Calculated properties

[LAK] trigonal ordered W₀.₅Mo₀.₅N (P3̄m1), +2.4% biaxial strain in the (10-10) plane: average DOS within approximately ±0.2 eV of the Fermi level = 0.473 states/eV per atom, Fermi velocity averaged over the Fermi surface = 6.984 10⁵ m/s